Simulation summary

With PBEsol, we obtain for CuBa2LiP2 (P-6m2, No. 187) a calculated smallest valence-to-conduction band gap at the same k-point of 0.545 eV.
With HSE12s, we obtain for CaBeSe2 (Cm) a calculated smallest valence-to-conduction band gap at the same k-point of 2.844 eV.
Calculations on AlIn2N3 (P-3m1, No. 164) (at p = 6 GPa) with HSE06 yield a calculated smallest valence-to-conduction band gap at the same k-point of 2.539 eV.
Calculations on RbYRuH6 (F-43m) (on the lattice of KYRuH6) with revTPSS yield a calculated smallest valence-to-conduction band gap at the same k-point of 2.458 eV.
With HSE06, we obtain for Fr2AsOCl4F (I4mm, No. 107) (under uniaxial strain of -1.6% in the [001] direction) a calculated smallest valence-to-conduction band gap at the same k-point of 3.569 eV.
With PBEsol, we obtain for Ag2Al2Se2TeS (P1) (at 2 GPa) a calculated smallest valence-to-conduction band gap at the same k-point of 1.332 eV.
Calculations on Al3PAsSb (Cm) with CAM-B3LYP yield a calculated smallest valence-to-conduction band gap at the same k-point of 4.297 eV.
Calculations on Ga2Si2O7 (Fd-3m) with HSE06 yield a calculated smallest valence-to-conduction band gap at the same k-point of 4.058 eV.
Calculations on PbThCs2SeS3 (Pm, No. 6) with SG4 yield a calculated smallest valence-to-conduction band gap at the same k-point of 2.034 eV.
With HSE06+D3(BJ), we obtain for Bi4Se4Br3Cl (Cm, No. 8) a calculated smallest valence-to-conduction band gap at the same k-point of 1.924 eV.
With r2SCAN, we obtain for GeSi5 (Imm2, No. 44) a calculated smallest valence-to-conduction band gap at the same k-point of 1.259 eV.
With GW (G₀W₀@r²SCAN), we obtain for InNbO4 (P2/c) a calculated smallest valence-to-conduction band gap at the same k-point of 4.958 eV.